[r2SCAN] amorphous In-Ga-Zn-O (In:Ga:Zn = 2:3:1), O atom (bonded to 3 In and 1 Zn; 2.68 Å from the defect) at interstitial H (charge -1; as H on metal; nearest metals In at 1.8 Å, Ga at 1.9 Å, In at 2.5 Å, Zn at 2.6 Å and In at 3.2 Å) (remark: not checked against measurements; a learned potential made the glass; usually not the lowest form at this charge; without the cell's charged background, about 0.2 eV higher per unit of positive charge; with the core hole its sign may differ): O 1s XPS binding energy shift (initial-state approximation) referenced to the mean of all O sites in the defect-free film = 0.26 eV, defect-induced initial-state shift in the O 1s binding energy of the same atom = -0.24 eV
[r2SCAN] amorphous gallium zinc oxide with an atomic Ga:Zn ratio of 1:5, O atom (neighbours Zn at 1.86 Å (which has 3 O), Zn at 1.99 Å (4 O), Zn at 2.05 Å (4 O), Zn at 2.08 Å (5 O); 4.0 Å from the defect) at interstitial H (charge -1; as H on metal; nearest metals Zn at 1.6 Å, Zn at 1.7 Å, Zn at 3.1 Å, Zn at 3.5 Å and Ga at 3.5 Å) (remark: not checked against measurements; a learned potential made the glass; usually not the lowest form at this charge; includes a lasting rearrangement of the glass; without the cell's charged background, about 0.2 eV higher per unit of positive charge; with the core hole its sign may differ): O 1s XPS binding energy shift (initial-state approximation) referenced to the mean of all O sites in the defect-free film = 0.06 eV, defect-induced initial-state shift in the O 1s binding energy of the same atom = 0.55 eV